HSE06 run on CuPt2S4 in P2/m finished: average volume per atom = 18.0 A^3/atom